Computed values

hcp Ni (P63/mmc, no. 194) was studied in DFT (PBEsol) (remark: doubtful), where its mean carrier speed at the Fermi energy equals 2.006 10⁵ m/s.
AgAlOSe (R3m, no. 160) was studied in DFT (PBE) (remark: doubtful), where its cell length c equals 30.56 angstrom.